At the r2SCAN+rVV10 level, the reaction TaCl5 → TaCl4* + Cl* (dissociative adsorption) on Ir(111) surface, no adsorbates or surface termination groups (1.02 nm² surface cell) shows a Bader atomic charge Q(Ir) of the reacting atom in the transition-state structure of 0.13 e, a Bader atomic charge Q(Ta) of the reacting atom in the transition-state structure of 2.19 e and a Bader atomic charge Q(Cl) of the reacting atom in the transition-state structure of -0.45 e.